{"formula": "low-density a-InGaZnO₄ model with ρ = 5.53 g·cm⁻³", "case": "H atom (neighbours Ga at 1.65 Å (which has 3 O), In at 2.27 Å (5 O); nearest O at 2.57 and 2.78 Å) at an O vacancy holding one H (charge +1; as H on metal; the missing O was bonded to 2 In, 1 Ga and 1 Zn; nearest metals Ga at 1.8 Å, In at 2.2 Å, In at 2.6 Å, Zn at 3.6 Å and Zn at 3.7 Å)", "xc": "HSE06 on r2SCAN geometries", "remark": "such values missed their lab check, which had only other elements; a learned potential made the glass; includes a lasting rearrangement of the glass", "C_Q (e²qQ/h) of ²H [MHz]": 0.051, "asymmetry parameter η of the electric field gradient tensor": 0.23}
{"formula": "tetragonal (P42/nmc) ZrO₂ co-doped with 12.5 at.% Sc and 12.5 at.% Nb (cation basis)", "case": "zero stress, one Zr₂₄Sc₄Nb₄O₆₄ special quasirandom structure (SQS)", "xc": "DFT-HSE06", "remark": "not checked against measurements", "shortest edge length of the pseudo-cubic unit cell [Å]": 5.058, "b_pc (a_pc ≤ b_pc ≤ c_pc) [Å]": 5.067, "pseudocubic long-axis length [Å]": 5.209}
{"formula": "gaseous (tert-butylimido)tris(dimethylamido)tantalum (Ta(NtBu)(NMe2)3)", "case": "Ta atom (bonded to 4 N), isolated molecule", "xc": "RPBE ΔSCF on r2SCAN+rVV10 geometries", "remark": "its lab check passed, but lacked some of these elements; less sure for a transition metal in a compound", "Ta 4f7/2 CLS relative to Ta coordinated to 5 Cl in an isolated TaCl₅ molecule [eV]": -4.64}
{"formula": "clean CoSi₂(111) surface with Si–Co–Si trilayer termination", "case": "C atom (in C4H10AlO; bonded to 3 H and Al) of reacted AlMe2(OiPr) (split into C4H10AlO (on Co and Si) and CH3 (on Si)), adsorbate coverage of 0.91 per nm²", "xc": "r2SCAN on r2SCAN+rVV10 geometries", "remark": "other products may be lower", "ground-state Bader charge of C [e]": -0.74, "QTAIM charge of C in the presence of the core hole, including the hole's charge [e]": -1.36, "increase in the adsorbate's Bader electron population with the core hole (an overestimate of the charge transfer)": 0.57}
{"formula": "surface reaction Mo(NH)I₂(ads) → MoI₂(ads) + NH(ads) on Mo/N-terminated β-Mo₂N(001)", "xc": "r2SCAN+rVV10//rev-vdW-DF2", "remark": "this method puts whole depositions too far uphill; the program warned about an electronic state", "reaction energy at infinite separation of the adsorbed species [eV]": 0.17}
{"formula": "aluminium arsenide", "case": "La substituting for Al, neutral point defects, number density 1·10²⁰ cm⁻³", "xc": "HSE06 (partly with r2SCAN force constants) + T-matrix and Boltzmann transport", "remark": "the same calculation in r2SCAN missed its lab check; from a small supercell, whose images affect the defect strongly", "average phonon-defect relaxation rate 1/τ at 0.5 THz, force-constant change only [ns⁻¹]": 0.25, "average phonon-defect relaxation rate 1/τ at 1 THz, force-constant change only [ns⁻¹]": 9.0, "average phonon-defect relaxation rate 1/τ at 1.5 THz, force-constant change only [ns⁻¹]": 430, "average phonon-defect relaxation rate 1/τ at 2 THz, force-constant change only [ns⁻¹]": 68, "average phonon-defect relaxation rate 1/τ at 3 THz, force-constant change only [ns⁻¹]": 75, "average phonon-defect relaxation rate 1/τ at 4 THz, force-constant change only [ns⁻¹]": 58}
{"formula": "AlI₃ adsorbed on the Al-terminated Al₃Ti(110) surface", "xc": "rev-vdW-DF2", "remark": "this method missed its lab check on binding energies; some starts fell apart, so it may be short-lived", "Gibbs adsorption energy within the harmonic approximation at 200 °C and 10 Pa [eV]": -1.10, "Gibbs adsorption energy within the harmonic approximation at 300 °C and 10 Pa [eV]": -0.84, "Gibbs adsorption energy within the harmonic approximation at 400 °C and 10 Pa [eV]": -0.58}
{"formula": "Hf₀.₅Zr₀.₅O₂ (polar orthorhombic Pca2₁) doped with Mg on 3.12% of the cation sublattice and charge-balanced by vacancies on 1.56% of O sites", "case": "film orientation (111), biaxial strain +1%, one Zr₁₆Hf₁₅MgO₆₃ SQS, switching path: uniform, polar ↔ spacer layer swap", "xc": "r2SCAN+rVV10", "remark": "not checked against measurements; the band's highest image may be no saddle; another path to the same state is lower", "polarisation switching barrier [meV per formula unit]": 79.3}